First-principles data

Q: What does r²SCAN+rVV10 give for MgCp2 adsorbed on hydroxylated monoclinic HfO2(001), with 7.6 bridging OH per nm² (molecular adsorption, coverage 0.95 nm⁻²) (remark: partly dissociated, with a bond stretched by over 18%)?
A: The shortest bond from adsorbate Mg to surface O is 2.06 Å, the largest change in Mg-C bond length on adsorption is 1.411 Å and the largest change in C-C bond length on adsorption is -0.015 Å.